Calculated properties

- CdZn3Te4 (space group P-4m2), ε_biax = -0.8% in the (001) plane: CAM-B3LYP calculated smallest direct gap 4.488 eV
- Sc2AsTe (space group R3m): r2SCAN+SOC formation energy -1.48 eV/atom
- AgZr2Al (space group P4/mmm): HSE12s density of states within about 0.2 eV of the Fermi level 0.663 states/eV per atom, mean Fermi velocity 4.276 10⁵ m/s
- CsLiTe (space group P-6m2): HSE06 calculated band gap 2.86 eV
- CaAg5In (space group I-4m2): PET-OMAD-S (machine-learned potential) (remark: without LO-TO splitting) highest zone-center phonon 212 cm-1
- Hf2SnVO8 (space group Cmm2): LAK magnetic moment 0.08 μB/atom
- barium molybdate(VI) (BaMoO4) (space group I4_1/amd): PBEsol electron effective mass 1.08 m_e
- LiSr2NS (space group P4/mmm): WC formation energy -1.19 eV/atom
- ScNaSSe (space group R3m): SevenNet-l3i5 (machine-learned potential) volume 24.2 Å³/atom
- CdHgZn2S4 (space group I-4), in the CdHgZn2Se4 lattice: PBEsol (remark: without LO-TO splitting) highest zone-center phonon 249 cm-1
- 27R-carborundum (space group R3m), +3% [1-100] uniaxial strain: PBEsol calculated smallest direct gap 2.981 eV [experiment: unstrained SiC (cubic, F-43m): smallest direct gap = 6.0 eV (300 K)]
- ReTiB2 (space group Amm2): r2SCAN density of states within about 0.2 eV of the Fermi level 0.405 states/eV per atom, mean Fermi velocity 4.912 10⁵ m/s
- NaYO2 (space group P63/mmc), +2% uniaxial strain along [11-20]: r2SCAN mean transverse strain -0.372 %
- CaMgVI6 (space group P312), +2% biaxial strain in the (0001) plane: MACE-MPA-0+D3(BJ) (machine-learned potential) energy relative to the unstrained cell 4.375 meV/atom, mean in-plane stress, positive in tension 0.941 GPa
- BeMg3S3Se (space group R3m): PET-OMat-S (machine-learned potential) volume 21.8 Å³/atom
- Rh2PdSn (space group I4/mmm): PBEsol elastic constant C13 191.0 GPa, elastic constant C33 270.6 GPa, elastic constant C44 112.0 GPa, Drude plasma energy (mean over directions) 4.736 eV, Drude plasma energy (in the basal plane) 4.377 eV, Drude plasma energy (along c) 5.383 eV